Computed values

[DFT-r2SCAN] Ir on ZnS(001): interface energy per unit area = 2.02 J/m²
[r2SCAN+rVV10] Bi(0001) on MgF2(101) (rutile structure) (remark: this method failed a lab check: a work of adhesion's change between two substrates): ideal work of separation = 0.220 J/m², work of adhesion Wad (at most 2γ_metal) = 0.219 J/m², equilibrium contact angle = 107 deg
[DFT-r2SCAN] Sc2Fe3Si (P63/mmc): in-plane strain for the best match to the Si(111) substrate without symmetry breaking = 11.0 %, minimal coincident interface area (MCIA) with Si(111) at 2% tolerance = 90 Å², misfit strain for the best simple symmetry-preserving match to Si(111) = 22.9 %, in-plane strain for the best simple epitaxial match to the silicon (111) substrate = 17.2 %
[r2SCAN+rVV10] I4/mmm TiAl3(112) on I4/mmm TiGa3(112): ideal work of separation = 3.45 J/m², minimum atom–atom distance between film and substrate = 2.65 Å, contact potential = 0.0902 eV